- untwisted bilayer MoSe$_{2}$ with stacking sequence AbA-AbA, out-of-plane pressure of 2 GPa, stacking labeled bottom to top, anions in uppercase: rev-vdW-DF2 (remark: not checked against measurements; sensitive to the choice of valence shells) energy (enthalpy) relative to AbA BcB stacking 148.05 meV per unit cell, interlayer spacing between the facing atomic planes 3.546 Å
- second intermediate in the aqueous cleavage of the Si-O bond of Si(OSiH3)(CH3)2-OSiH3 (a cluster model of a low-k organosilicate) by water, 3 further explicit waters, in pure water, associative path; at this point: adduct: B3LYP-D4/C-PCM Si-O distance (bond to the leaving group) 1.885 Å